Computed values

Formula & Symmetry & Method & Remark & Result \\
\hline
ordered In$_{0.5}$Ga$_{0.5}$AlO$_3$ & R3m & r2SCAN+D3(BJ) & doubtful & hole mass (harmonic mean over directions) 1.745 m_e \\
Fr2Au6Se3S & Cm & HSE06 & doubtful: it includes the strain energy of another functional's geometry & energy of mixing from FrAu3Se2 and FrAu3S2 in the P-3m1 structure 0.765 meV/atom \\
BaCa$_2$Ta$_2$O$_8$ & R3m & PBEsol & - & volume 15.4 Å³/atom \\
Lu$_3$Al & Pm$\bar{3}$m & WC & - & density of states within about 0.2 eV of the Fermi level 0.887 states/eV per atom; mean Fermi velocity 3.857 10⁵ m/s \\